Calculated properties

HfPd2O6 (space group P-31m, #162); MACE-MPA-0+D3(BJ) (machine-learned potential); elastic constant C44 109.9 GPa; Poisson's ratio (Hill average) 0.331; longitudinal speed of sound in a polycrystal 6.212 km/s; transverse speed of sound in a polycrystal 3.123 km/s; elastic Debye temperature 463.6 K
LaPtPO (space group P4/nmm, #129); MACE-MPA-0 (machine-learned potential) (remark: doubtful: it relaxed to a cell whose proportions differ from the given one's by over 8%); elastic constant C44 24.90 GPa; Poisson's ratio (Hill average) 0.344; longitudinal speed of sound in a polycrystal 4.151 km/s; transverse speed of sound in a polycrystal 2.022 km/s; elastic Debye temperature 259.1 K
Pd3Cu2 (space group R-3m); PET-OMAD-S (machine-learned potential); elastic constant C44 49.93 GPa; Poisson's ratio (Hill average) 0.355; longitudinal speed of sound in a polycrystal 4.780 km/s; transverse speed of sound in a polycrystal 2.263 km/s; elastic Debye temperature 319.1 K
Ta2RuGe2 (space group P4/mbm, #127); PET-OMat-S (machine-learned potential); elastic constant C44 86.73 GPa; Poisson's ratio (Hill average) 0.306; longitudinal speed of sound in a polycrystal 4.903 km/s; transverse speed of sound in a polycrystal 2.594 km/s; elastic Debye temperature 341.3 K
Lu2Pt3PdGa2 (space group P3m1, #156); MACE-MPA-0 (machine-learned potential); elastic constant C44 40.46 GPa; Poisson's ratio (Hill average) 0.354; longitudinal speed of sound in a polycrystal 3.632 km/s; transverse speed of sound in a polycrystal 1.726 km/s; elastic Debye temperature 219.0 K
BaSrSbI (space group R3m, #160); SevenNet-0 (machine-learned potential); elastic constant C44 12.21 GPa; Poisson's ratio (Hill average) 0.314; longitudinal speed of sound in a polycrystal 3.259 km/s; transverse speed of sound in a polycrystal 1.698 km/s; elastic Debye temperature 160.8 K
Hg2Zn4SeTe5 (space group P3m1, #156); Stillinger-Weber (force field); elastic constant C44 18.07 GPa; Poisson's ratio (Hill average) 0.337; longitudinal speed of sound in a polycrystal 3.362 km/s; transverse speed of sound in a polycrystal 1.667 km/s; elastic Debye temperature 181.3 K
Rb2UF6 (space group P-62m); DFT-PBEsol; elastic constant C44 15.05 GPa; largest spin moment on one atom 1.672 μB; Poisson's ratio (Hill average) 0.312; longitudinal speed of sound in a polycrystal 3.572 km/s; transverse speed of sound in a polycrystal 1.867 km/s; elastic Debye temperature 244.0 K
Pb2Sn2STe3 (space group P4/mmm); PET-OMAD-S (machine-learned potential); elastic constant C44 9.20 GPa; Poisson's ratio (Hill average) 0.293; longitudinal speed of sound in a polycrystal 3.167 km/s; transverse speed of sound in a polycrystal 1.715 km/s; elastic Debye temperature 182.3 K
Ca2NiCd3Ga4 (space group P-4m2, #115); MACE-MPA-0 (machine-learned potential); elastic constant C44 3.80 GPa; Poisson's ratio (Hill average) 0.412; longitudinal speed of sound in a polycrystal 3.173 km/s; transverse speed of sound in a polycrystal 1.226 km/s; elastic Debye temperature 147.8 K
Mg3Mn3Se2Te4 (space group P3m1, #156); MACE-MPA-0 (machine-learned potential); elastic constant C44 9.64 GPa; Poisson's ratio (Hill average) 0.356; longitudinal speed of sound in a polycrystal 3.645 km/s; transverse speed of sound in a polycrystal 1.725 km/s; elastic Debye temperature 183.5 K
Cs2CdF4 (space group I4/mmm, #139); DFT-PBEsol; elastic constant C44 9.20 GPa; Poisson's ratio (Hill average) 0.329; longitudinal speed of sound in a polycrystal 3.295 km/s; transverse speed of sound in a polycrystal 1.662 km/s; elastic Debye temperature 201.7 K
CrRh6Ru (space group P4/mmm, #123); SevenNet-l3i5 (machine-learned potential); elastic constant C44 153.3 GPa; Poisson's ratio (Hill average) 0.321; longitudinal speed of sound in a polycrystal 5.886 km/s; transverse speed of sound in a polycrystal 3.025 km/s; elastic Debye temperature 418.6 K
NbCo4Ga3 (space group I4/mmm, #139); PET-OMat-S (machine-learned potential); elastic constant C44 95.13 GPa; Poisson's ratio (Hill average) 0.308; longitudinal speed of sound in a polycrystal 5.449 km/s; transverse speed of sound in a polycrystal 2.869 km/s; elastic Debye temperature 409.3 K
ZrNb3Os (space group R3m, #160); PET-OMat-S (machine-learned potential); elastic constant C44 72.10 GPa; Poisson's ratio (Hill average) 0.349; longitudinal speed of sound in a polycrystal 5.078 km/s; transverse speed of sound in a polycrystal 2.445 km/s; elastic Debye temperature 312.7 K
AgCu5 (space group R32, #155); PET-OMat-S (machine-learned potential); elastic constant C44 33.47 GPa; Poisson's ratio (Hill average) 0.373; longitudinal speed of sound in a polycrystal 4.417 km/s; transverse speed of sound in a polycrystal 1.985 km/s; elastic Debye temperature 284.5 K